- α-cristobalite SiO2(101) with 4.9 ≡Si-OH per nm² (one OH per surface Si bearing it), etch step (*O)3SiF + HF(g) + H2O(g) → (*O)2SiF2 + *OH + H2O(g) (HF breaking the Si-O back bond, with H2O as the proton's relay), 1.63 nm^2 surface supercell: HSE06-D3(BJ)//r2SCAN+rVV10 (remark: r2SCAN+rVV10 missed its lab check on barriers; a lower path may exist) activation energy E_a, referenced to the adsorbed state 1.47 eV, E_TS relative to the separated reactants 0.21 eV, E_TS − E_products(ads) 0.49 eV
- H-terminated Si(111) with one H per top-layer Si atom, etch step (*Si)SiH2(OH) + HF(g) → *SiH + SiH2F(OH)(g) (HF breaking the last Si-Si back bond), 1.15 nm^2 surface supercell: rev-vdW-DF2//r2SCAN+rVV10 (remark: r2SCAN+rVV10 missed its lab check on barriers) activation energy E_a, referenced to the adsorbed state 1.50 eV, E_TS relative to the separated reactants 1.10 eV, E_TS − E_products(ads) 2.46 eV